First-principles data

crystal	space group	method	remark	cell volume per atom [A^3/atom]
CuZr	Cm	EAM (force field)	doubtful: it relaxed to a cell whose proportions differ from the given one's by over 8%	18.2